Formula & Case & Functional & Remark & Energy of the transition state less that on the clean surface, both relative to the gas [eV] \\
\hline
reaction Ni(tmeda)Cl2* + H* → Ni(tmeda)Cl* + HCl* on Ni/Si-terminated NiSi(111) precovered with 2.6 H per nm² & 1.54 nm² cell, tmeda: tetramethylethylenediamine & optB88-vdW//rev-vdW-DF2 & the same calculation in rev-vdW-DF2 missed its lab check on clean surfaces' barriers; it binds differently on the clean surface; the clean surface's cell may differ in width; the clean surface's value is doubtful & 0.87 \\
Si2H6* → 2 SiH3* on Si-terminated Mo3Si(110) with 5.9 nm⁻² of preadsorbed I & 1.35 nm² cell & rev-vdW-DF2 & this method missed its lab check on clean surfaces' barriers; the layer rearranges into a higher form than its reference, and a lower one may exist; it binds differently on the clean surface; the clean surface's value is doubtful & 3.08 \\
decomposition of surface-bound CH3CH(CH3)OH to surface-bound CH3C(CH3)OH and H on Rh(111) with 3.0 coadsorbed CH2CHCH2 per nm² & 1.01 nm² cell & RPBE//rev-vdW-DF2 & it binds differently on the clean surface & 0.99 \\
CH3CH2I* → C2H5* + I* on acac-precovered Ir(111) (3.1 acac/nm²) & 1.61 nm² cell, acac: acetylacetonate & rev-vdW-DF2 & this method missed its lab check on clean surfaces' barriers; the layer has a lower arrangement that the search missed; the layer rearranges into a higher form than its reference, and a lower one may exist; the search may have missed a lower arrangement of the layer; it binds differently on the clean surface; the clean surface's cell may differ in width; further bonds break past the saddle & 1.43 \\
reaction SiH2I2* → SiH2I* + I* on Ru/Si-terminated CsCl-type RuSi(110) precovered with 12.3 F per nm² & 0.97 nm² cell & optB88-vdW//rev-vdW-DF2 & the same calculation in rev-vdW-DF2 missed its lab check on clean surfaces' barriers; the layer has a lower arrangement that the search missed; the surface itself rearranges; counts from the reactant's rearranged layer; the top may be too high, as its layer is in a higher form than the reactant's; may include a further rebuilding of the surface; only an estimate, as no saddle converged; it binds differently on the clean surface; the clean surface's value is doubtful; further bonds break past the saddle & 2.33 \\
decomposition of adsorbed SiHCl3 to adsorbed SiHCl2 and adsorbed Cl on silicon-terminated NbSi2(10-12) with 13.7 preadsorbed silicon atoms per square nanometer & 1.53 nm² cell & rev-vdW-DF2 & this method missed its lab check on clean surfaces' barriers; the layer has a lower arrangement that the search missed; the clean surface's value is doubtful; it binds differently on the clean surface & 0.66 \\
reaction MoH2Cp2* → MoH2(Cp)* + (Cp)* on Mo(110) precovered with 1.7 (Cp) per nm² & 1.75 nm² cell & optB88-vdW//rev-vdW-DF2 & the same calculation in rev-vdW-DF2 missed its lab check on clean surfaces' barriers; the clean surface was searched harder than the layer & 0.42 \\
the reaction CH3CH2I* → CH3CHI* + H* on Ru(0001) precovered with 1.3 cod per nm² & 1.59 nm² cell, cod: 1,5-cyclooctadiene & optB88-vdW//rev-vdW-DF2 & the same calculation in rev-vdW-DF2 missed its lab check on clean surfaces' barriers; a lower path, on which other bonds change too, may exist; a reactant or product has no intact minimum; the clean surface's cell may differ in width; the clean surface's value is doubtful; further bonds break past the saddle & 0.91 \\
reaction Al(CH3CH(CH2)CH3)3* → Al(CH3CH(CH2)CH3)2* + CH3CH(CH2)CH3* on Al/Ni-terminated NiAl(110) precovered with 1.8 CH3CH(CH2)CH3 per nm² & 1.64 nm² cell & optB88-vdW//rev-vdW-DF2 & the same calculation in rev-vdW-DF2 missed its lab check on clean surfaces' barriers; the clean surface's value is doubtful & -0.23 \\
reaction Ti(N(CH3)2)2Cl2* + H* → Ti(N(CH3)2)Cl2* + HN(CH3)2* on Al-terminated Al3Ti(110) precovered with 17.1 H per nm² & 1.4 nm² cell & rev-vdW-DF2 & this method missed its lab check on clean surfaces' barriers; the surface itself rearranges; the layer rearranges into a higher form than its reference, and a lower one may exist; the search may have missed a lower arrangement of the layer & 1.04 \\
the reaction Si2H6* + Cl* → SiH3SiH2* + HCl* on Si-terminated MnP-type RhSi(011) (axes b < a < c) precovered with 8.8 Cl per nm² & 1.58 nm² cell & optB88-vdW//rev-vdW-DF2 & the same calculation in rev-vdW-DF2 missed its lab check on clean surfaces' barriers; the clean surface was searched harder than the layer; DFT didn't follow the whole path; it binds differently on the clean surface & 1.03 \\
surface reaction TaCl5_ad → TaCl4_ad + Cl_ad on Si-terminated TaSi2(10-12) in the presence of 13.8 coadsorbed H per nm² & 1.53 nm² cell & RPBE//rev-vdW-DF2 & the surface itself rearranges; it binds differently on the clean surface & 1.09 \\
the reaction Co(Me-amd)2* → Co(CH3NC(CH3)NCH2)(Me-amd)* + H* on Co/Si-terminated CoSi(100) precovered with 10.2 H per nm² & 1.56 nm² cell, Me-amd: N,N'-dimethylacetamidinate & RPBE//rev-vdW-DF2 & the barrier may be far too high, as the path may not begin at the reactant's lowest pose; the clean surface was searched harder than the layer; it binds differently on the clean surface & 3.07 \\
dissociation of SiH3N(CH3)2* into SiH2N(CH3)2* and H* on the Si-terminated C54 TiSi2(111) surface precovered with 5.9 I atoms/nm² & 1.36 nm² cell & optB88-vdW//rev-vdW-DF2 & the same calculation in rev-vdW-DF2 missed its lab check on clean surfaces' barriers; the layer has a lower arrangement that the search missed; the saddle has no imaginary mode on a rigid slab; the surface itself rearranges; it binds differently on the clean surface & 1.35 \\
reaction Ru(Me-amd)2(CO)2* → Ru(Me-amd)(CO)2* + Me-amd* on Al-terminated RuAl(100) precovered with 4.3 C2H5 per nm² & 1.61 nm² cell, Me-amd: N,N'-dimethylacetamidinate & rev-vdW-DF2 & this method missed its lab check on clean surfaces' barriers; the barrier may be too high, as the path starts above the reactants' lowest state; only an estimate, as no saddle converged; it binds differently on the clean surface; the clean surface's value is doubtful & 2.05 \\
MoF6* dissociation into MoF5* and F* on the Si-terminated (112) surface of tetragonal MoSi2 with 6.5 preadsorbed Cl atoms per nm² & 1.24 nm² cell & optB88-vdW//rev-vdW-DF2 & the same calculation in rev-vdW-DF2 missed its lab check on clean surfaces' barriers; the surface itself rearranges; the layer rearranges into a higher form than its reference, and a lower one may exist; may include a further rebuilding of the surface; it binds differently on the clean surface; the clean surface's value is doubtful & 1.36 \\
the reaction NiCp(NO)* → Ni(Cp)* + NO* on Si-terminated NiSi2(111) precovered with 5.2 CH3 per nm² & 1.15 nm² cell & RPBE//rev-vdW-DF2 & it binds differently on the clean surface & 1.04 \\